Calculated properties

Task: estimate the HISS result for BaZn2 (110) in No. 74 (film thickness 10.5 Å).
Answer: calculated band gap 0.00 eV

Task: estimate the mTASK result for the (11-20) surface of FrLuS2 in R-3m (6.0 Å film) (remark: doubtful).
Answer: calculated band gap 3.45 eV